HSEsol gives the (110) facet of MnCo₃Al₄ (space group P4/mmm, no. 123) (t_film = 4.0 Å) (remark: doubtful) an electron spin polarization in an energy window around EF of 0.13 %.
PBEsol gives a neutral H interstitial in TaMoRh3Co3 (space group P-6m2) (24-atom cell) an electron spin polarization in an energy window around EF of -1.79 %, a net spin magnetization integrated over the cell of 2.704 Bohr magnetons and a maximum spin magnetic moment on a single atom of 0.347 Bohr magnetons.
PBEsol gives Ta₅Mn₄Fe (space group P4/mmm, no. 123) an electron spin polarization in an energy window around EF of 40.59 % and a maximum spin magnetic moment on a single atom of 0.793 Bohr magnetons.
PBEsol gives substitutional antimony on the tellurium site (Sb_{Te}) (3-fold site) in LaMnOTe₂ (space group C2/m, no. 12) (1 out of 12) (remark: not the ground state; doubtful: the average over energy may be far from the value at the Fermi level itself, and can even change the other way) an electron spin polarization in an energy window around EF of 5.98 %.
optB88-vdW gives Cr substituting for Ta (site 1 of 2) in 6R-TaSe2 (space group R3m) (1 in 8) an electron spin polarization in an energy window around EF of -3.54 %, a net spin magnetization integrated over the cell of 2.576 Bohr magnetons and a maximum spin magnetic moment on a single atom of 2.652 Bohr magnetons.
vdW-DF-C09 predicts that substitutional iron on the palladium site (Fe_{Pd}) in PtPd₆Ag (space group Fm3̄m, no. 225) (1 out of 24) has an electron spin polarization in an energy window around EF of -5.69 % and a maximum spin magnetic moment on a single atom of 3.316 Bohr magnetons.
r2SCAN+rVV10 predicts that neutral antisite niobium on the cobalt sublattice (Nb_{Co}) (next to 6 Co, 2 Nb, 2 Ni and 2 Ta) in TaNbCo₅Ni (space group P4/mmm, no. 123) (32 atoms/cell) has an electron spin polarization in an energy window around EF of -27.58 % and a maximum spin magnetic moment on a single atom of 1.125 Bohr magnetons.
optB86b-vdW gives a sheet of Mn₂Ga₂Se₅ (space group P3̄m1, no. 164) (thickness of 2 layers) (remark: not the ground state; doubtful) an electron spin polarization in an energy window around EF of 4.27 %.
LDA predicts that the (111) facet of L12 USn₃ (t_film = 5.2 Å) (remark: not the ground state) has an electron spin polarization in an energy window around EF of 68.80 %.
PBEsol gives ErCoIn₅ (space group P4/mmm, no. 123) an electron spin polarization in an energy window around EF of -66.25 % and a maximum spin magnetic moment on a single atom of 2.457 Bohr magnetons.
HSE06 gives a neutral interstitial hydrogen atom (Hᵢ) in Eu₂SO₆ (space group C2/c, no. 15) (36 atoms/cell) an electron spin polarization in an energy window around EF of 100 % and a net spin magnetization integrated over the cell of 49 Bohr magnetons.
HSE03 gives Co2Pt (space group Pnma) (remark: doubtful: the cells may be in different spin or electronic states, so their differences needn't come from the stated change) an electron spin polarization in an energy window around EF of -26.99 % and a maximum spin magnetic moment on a single atom of 2.224 Bohr magnetons.
vdW-DF-cx gives Pt substituting for Ru in NbRuCoAg (space group Pmmm) (25% Pt) (remark: doubtful: the average over energy may be far from the value at the Fermi level itself, and can even change the other way) an electron spin polarization in an energy window around EF of -18.59 %.
r²SCAN predicts that Mn substituting for Cu (site 6 of 7) in Ni5Cu7 (space group P3m1) (4.76% Mn) (remark: doubtful) has an electron spin polarization in an energy window around EF of -54.07 %.
r²SCAN predicts that substitutional iron on the cobalt site (Fe_{Co}) in Ru₂CoAl₃ (space group I4/mmm, no. 139) (25% Fe doping) has an electron spin polarization in an energy window around EF of -12.61 %, a net spin magnetization integrated over the cell of 3.189 Bohr magnetons and a maximum spin magnetic moment on a single atom of 2.847 Bohr magnetons.
HSE06 predicts that Ti substituting for Zr in Sr2ZrAlO6 (space group Fm-3m) (1 in 4) has an electron spin polarization in an energy window around EF of -89.60 % and a maximum spin magnetic moment on a single atom of 0.254 Bohr magnetons.